Calculated properties

crystal  space group  system  method  remark  energy of substitution [eV]
Ga₃Se₂S  P3m1  Se-site As (site 4 of 4), 1-in-12 replacement  PET-OMat-S (machine-learned potential)  doubtful: it includes the strain energy of another functional's geometry  1.56
stannite CZGeS  -  Cu-site Cr, 1-in-10 replacement  optB88-vdW  doubtful: it includes the strain energy of another functional's geometry  0.61
Hf₄PtPd  P4/mmm  Pt-site Al, 1-in-4 replacement  HSE06  doubtful: it includes the strain energy of another functional's geometry  1.80
La2AuGa7  P-4m2  Ag substituting for Au, 1 in 4  PBEsol  -  0.60
TaW3S4Se4  Cm  As substituting for Se (site 4 of 4), 1 in 8  r²SCAN+D3(BJ)  -  1.82
Cu₃Mo₂O₉  P1̄  O-site H (site 3 of 9), 1-in-18 replacement  PBEsol  doubtful: the cells may be in different spin or electronic states, so their differences needn't come from the stated change  2.81
Sr₂Au₃Al₄Sb  P4̄m2  Au-site Zn (4-fold site), 1-in-12 replacement  r²SCAN+SOC  -  0.79
Ti₃Ta₂Al₂C₃  R3m  Al-site Hg (next to 6 Al, 3 Ta and 3 Ti), 1-in-8 replacement  r²SCAN+SOC  doubtful: it includes the strain energy of another functional's geometry  0.75
orthorhombic divanadium pentoxide  Pmmn  O-site As (1-fold site), 1-in-20 replacement  r2SCAN  doubtful  2.20
CuGaO2  Pna21  S substituting for O (site 2 of 2), 1 in 16  SCAN+rVV10  doubtful: it includes the strain energy of another functional's geometry  1.78
Mn₂FeMoO₆  R3  O-site Cl (site 1 of 2), 1-in-24 replacement  BEEF-vdW  doubtful: it includes the strain energy of another functional's geometry  2.46
Mg₂Si₂PAs₃  C2  P-site S, 1-in-4 replacement  r2SCAN  -  0.42
B20 cobalt monosilicide  -  Si-site Fe, 1-in-16 replacement  r2SCAN  -  1.50
La₂Pt₆PdB  R3̄m  La-site Ba, 1-in-8 replacement  PBEsol  -  1.26
Ti2Si3  Fmmm  As substituting for Si (site 1 of 2), 1 in 18  PBEsol  -  0.09
zinc orthosilicate-II  -  Si-site Be, 1-in-6 replacement  r²SCAN+rVV10  -  5.98